First-principles data

Within DFT (PBEsol), sodium bismuth sulfide (NaBiS2) (R3m) is found to have an energy of formation of -0.74 eV/atom.